an interstitial O2 molecule in a-InZnO with In:Zn = 1:1 (void-adjacent site where it sits as triplet O2 in charge state 0, neither O bonded to a metal) was studied in HSE06 (relaxed in HSE06) (remark: a learned potential made the glass; not checked against measurements, and a related check on crystals missed; one site in one model), where its (0/2-) defect level below the bottom of the conduction band equals 0.25 eV, its (0/-) defect level below the bottom of the conduction band equals 0.50 eV and its (-/2-) defect level below the bottom of the conduction band equals 0.00 eV. *SiCl(CH3)3 → *Si(CH3)3 + *Cl over Cu(111) was studied in RPBE//rev-vdW-DF2, where its ETS − E(gas-phase reactant) equals 1.72 eV. Within r²SCAN ΔSCF on r²SCAN+rVV10 geometries, a surface O atom (bonded to H and Si, and to In of the adsorbate; 3.4 Å below the adsorbate-free surface's top heavy atom) beside intact adsorbed InMe3 on α-cristobalite SiO2 (101) with a trimethylsiloxy grafting density of 2.4 nm⁻² and a surface OH density of 2.4 nm⁻² (0.61 nm⁻² coverage) (remark: its lab check passed, but had no case like this; one of several forms of this termination) is found to have a BE(O 1s) relative to E_vac of the surface prior to adsorption (single-line experimental calibration) of 538.24 eV, a binding energy offset of the oxygen 1s photoemission peak from the substrate's own peak of 0.97 eV, an O 1s XPS shift due to initial-state effects, measured from the substrate's own peak of 0.84 eV and a final-state contribution to the O 1s core-level shift relative to the substrate peak of 0.13 eV. The In-Pd complex formed by replacing two Ag atoms with one In and one Pd in Ag (#225) (108-site cell, d_pair = 4.12 Å, site-to-site distance 4.11 Å, 4 host neighbors in common) was studied in r²SCAN (remark: this method missed its lab check on indium's pairs in Cu and Ag; may not be converged with the k-mesh), where its binding energy (positive for attraction) equals -0.023 eV. the O-site N dopant in amorphous InGaZnO (In/Ga/Zn = 2/2/1) (O site originally coordinated by three In at 2.04, 2.06 and 2.07 Å, Fermi level at the CBM, relative to ½N2 and ½O2) was studied in r²SCAN (remark: a learned potential made the glass; not checked against measurements, and a related check on crystals missed; a single hole may be bound too weakly; one site in one model), where its defect formation energy, q = 0 equals 4.83 eV. An ordered monolayer of the phosphonic acid C11H25O3P (R-PO(OH)2 → RPO3H* + H*, R = undecyl, H* on a surface anion) on bare (0001)-oriented α-Al2O3 substrate (5.11 molecules/nm², 1 per cell) was studied in BEEF-vdW on rev-vdW-DF2 geometries (remark: this kind of calculation missed its lab check; such changes were mostly too negative; protons moved, so the layer isn't quite the equation's product; includes a rearrangement of the surface), where its coating-induced work function change Δφ from the vacuum level shift under flat-band conditions equals 0.01 eV. A free-standing (110) slab, 0.78 nm thick, of Mo3Si (#223) (atomic layers: 9, termination: Si on both faces) was studied in PBEsol on rescaled r²SCAN geometries, where its DOS at EF equals 0.589 states/(eV atom). Within r²SCAN+rVV10, initially bare NiO(100), after replacing 5.8 O per nm² by 2 Cl each (1.38 nm² cell) (remark: a rebuilt layer, which a real surface needn't reach) is found to have a pre-modification mean Bader charge of surface Ni that becomes bonded to 1 added Cl of 1.24 e, a mean net atomic charge (Bader) after modification, surface Ni with 1 added Cl neighbors of 1.23 e, a mean d(Ni–O) of intact back bonds, pre-modification, surface Ni receiving 1 added Cl of 2.071 Å and a mean interatomic distance along intact Ni–O back bonds in the modified surface, for surface Ni binding 1 added Cl of 2.057 Å. Within r²SCAN+rVV10, Li adatom on free-standing graphene with a hexavacancy (one six-membered ring missing) whose 6 rim atoms are replaced by O (remark: not checked against measurements; the atom falls into the opening, which then holds it; leaving the opening costs more) is found to have a barrier to cross the sheet from its landing position of 0.00 eV. Within PBE0-D3(BJ)//ωB97X-D3(BJ), the reaction TaHCl2(g) → TaCl2(g) + H(g) (remark: not checked against measurements; a ground state's spin is unsure) is found to have a 0 K bond dissociation energy of 2.97 eV. an isolated As⁰–Kr⁰ atom pair (lowest electronic state found, relative to the separated-atom limit) was studied in scalar-relativistic r²SCAN (remark: not checked against measurements), where its interatomic potential energy U(r) at r = 2.2 Å equals 2.390 eV, its interatomic potential energy U(r) at r = 2.4 Å equals 1.811 eV, its interatomic potential energy U(r) at r = 2.6 Å equals 1.013 eV, its interatomic potential energy U(r) at r = 2.8 Å equals 0.553 eV, its interatomic potential energy U(r) at r = 3 Å equals 0.294 eV and its interatomic potential energy U(r) at r = 3.25 Å equals 0.125 eV. One triplet O2 molecule in amorphous SiOCN with 11% H (modelled as Si40O40N18C10H14) (at one cell's lowest site, centred 2.8 Å from the nearest atom of the undisturbed glass, closest contact O to H 2.66 Å, at rest) was studied in r²SCAN+rVV10 (remark: the glass is a bond-switching model; the search can miss sites where the gas takes an electron or reacts), where its molecular Bader charge equals -0.02 e, its proportion of the isolated molecule's spin that remains localised on it equals 0.99, its molecular bond length equals 1.226 Å, its max. atomic displ. (host atoms) equals 0.01 Å and its energy cost of deforming the glass equals 0.00 eV. A B_Si center in Si2N2O (#36) (energetically preferred configuration in each charge state) was studied in HSE06 (remark: the supercell may bias an open shell's anisotropy; not checked against measurements), where its change in charged-state formation energy at EF = VBM, q = +1, hydrostatic ΔV/V = -1.5% equals -144 meV, its change in charged-state formation energy at EF = VBM, q = +1, hydrostatic ΔV/V = +1.5% equals 140 meV, its formation energy at -2% (001) biaxial strain relative to the unstrained crystal, charge state +1, Fermi level at the valence band maximum equals -418 meV, its formation energy at +2% (001) biaxial strain relative to the unstrained crystal, charge state +1, Fermi level at the valence band maximum equals 374 meV, its formation energy relative to the unstrained crystal at -1% strain under [100] uniaxial stress, charge +1, Fermi energy at the valence band edge equals -93 meV and its formation energy relative to the unstrained crystal at +1% strain under [100] uniaxial stress, charge +1, Fermi energy at the valence band edge equals 87 meV. Within r²SCAN+rVV10, the etch step (*Si)2GeCl2 + Cl2(g) → (*Si)GeCl3 + *SiCl (Cl2 breaking the Ge-Si back bond; once the site has reacted with 1 Cl2; Ge in place of the reacting Si atom) on (2×1) Si(100) with Cl on every dimer atom, one each (1.18 nm^2 surface supercell) (remark: includes the strain of a crowded layer) is found to have a r(Ge-Cl) at the TS, bond formed of 4.46 Å, a r(Si-Cl) at the TS, bond formed of 2.99 Å, a Cl-Cl distance at the transition state, a bond that the reaction breaks of 2.10 Å, a germanium-silicon distance in the transition-state geometry, for the bond that breaks of 2.69 Å and a lower bound on the imaginary frequency of the first-order saddle point of 43 cm^-1. A C_O center in MgO (#225) (charge 0, spin 1, about D3d symmetry, nucleus: O with 6 Mg at 2.08 to 2.11 Å, 3.03 Å from the atom with the most spin, mean of 6 alike) was studied in HSE06, where its ¹⁷O isotropic hyperfine coupling constant equals -0.71 MHz, its anisotropic part b of the ¹⁷O hyperfine interaction (A∥ = a_iso + 2b) equals -1.00 MHz, its ¹⁷O quadrupolar coupling constant CQ equals 0.49 MHz, its quadrupole asymmetry parameter equals 0.30, its atomic spin population (Voronoi partitioning) equals 0.008 electrons and its spin-up minus spin-down p occupation in the atom's PAW sphere equals 0.007 electrons. solid W(C3H5N)(MeCN)Cl4 (C3H5N has SMILES C=CC[N-2]) (molecular crystal, space group P21, 2 formula units per primitive cell, an ordered model of a disordered crystal) was studied in rev-vdW-DF2 (remark: this method missed its lab check on differences between like compounds; probably too high, as the crystal has no thermal expansion or disorder; a free molecule has an imaginary mode), where its entropy change on sublimation at 298 K and 1 bar equals 248 J/(mol K). An O atom (bonded to 4 In; 2.92 Å from the defect) at an O vacancy (charge +2; the missing O was bonded to 1 In and 2 Ga; nearest metals Ga at 1.8 Å, In at 2.3 Å, Ga at 2.7 Å, Ga at 2.8 Å and In at 3.2 Å) in amorphous In-Ga oxide (In:Ga = 1:1) was studied in r²SCAN (remark: such values missed their lab check; a learned potential made the glass; includes a lasting rearrangement of the glass), where its ¹⁷O C_Q equals 1.88 MHz and its η (EFG) equals 0.54. F on O's site in monoclinic HfO2 (P21/c) (threefold O site, charge +1) was studied in HSE06, where its smallest eigenvalue of the on-site force-constant matrix of F equals 3.2 eV/Å², its on-site IFC of F (intermediate axis) equals 8.8 eV/Å² and its on-site force constant of F along the stiffest direction equals 15.7 eV/Å². a rearranged variant of OH/a-InGaZnO4 after 6.9 F-for-OH substitutions per nm² (1.16 nm^2 surface supercell) was studied in r²SCAN+rVV10 (remark: from a provisional projection; one patch of a glass that a learned potential made), where its bond-averaged F-Zn ICOHP for added F atoms with Zn coordination number 2 equals -1.69 eV and its mean ICOBI per F–Zn bond, added F with 2 Zn neighbors equals 0.19. CsCl-structured NiAl(110) on both sides of 6.9 C atoms per square nanometre (stack given from the bottom upwards, close-packed rows aligned) was studied in LAK + Landauer transport (remark: the same calculation in r2SCAN missed its lab check on sharp joins of pure metals; an idealized interface; a lower structure may exist), where its resistance-area product equals 0.743 fΩ m², its mean electron reflectance equals 43.2 % and its Landauer conductance per unit cross-sectional area equals 0.5815 ×10¹⁵ S/m². Within DD-RSH-CAM, a Na_Hf center in ordered Hf0.5Zr0.5O2 (#2) (atomically ordered alloy) is found to have a nearest-neighbor Na-O distance (charge state -3) of 2.20 Å and a Na displacement from the ideal lattice site, charge state -3 of 0.07 Å. Within rev-vdW-DF2, Al(C2H5)3Cl(ads) → Al(C2H5)3(ads) + Cl(ads) on CoAl(110) with mixed Al/Co termination is found to have a TS Al···Cl distance (bond cleavage) of 2.78 Å, a magnitude of the imaginary vibrational wavenumber at the saddle point, slab kept rigid of 90 cm^-1, a net atomic Bader charges summed over the adsorbate in the transition state of -0.64 e and a ΔZPE‡ (forward) of -0.02 eV. Within transition-state theory on r²SCAN+rVV10, the reaction TiCl4 → TiCl4* (between the inhibitors) at a full inhibitor layer of butanethiol (bound by BuSH → C4H9S* + ½ H2; 5.7 per nm²), less one molecule per cell, on Ru(0001) (clean surface) (10 Pa gas pressure, 1.57 nm² cell) (remark: not checked against measurements; each molecule is taken to wait as the bound ion; from a constrained structure, not a true saddle; the adsorbed precursor is ionized, so this holds only at about one per cell; the inhibitors move aside, over an unknown barrier; the top may be a constrained point on the way into the layer; with estimated vibrations) is found to have a log10 of the net rate per site in s⁻¹ at 150 °C, ignoring competing reactions of 2.1, a log10 of the net rate per site in s⁻¹ at 250 °C, ignoring competing reactions of 1.8 and a log10 of the net rate per site in s⁻¹ at 350 °C, ignoring competing reactions of 1.5. Within r²SCAN+rVV10//rev-vdW-DF2, N2H4(ads) → NH2NH(ads) + H(ads) on Mo(110) at a NH precoverage of 12.5 nm⁻² (cell cross-section 1.12 nm^2) (remark: the same calculation in rev-vdW-DF2 missed its lab check on clean surfaces' barriers; the barrier may be too high, as the path starts above the reactants' lowest state; any barrier to entering the layer is left out) is found to have an ETS − E(gas-phase reactant) of 0.19 eV.